Calculated properties

At the r2SCAN level, Al2BP3 (I-4m2) (+1% uniaxial strain along [100]) shows a mean electron mass of 0.34 m_e.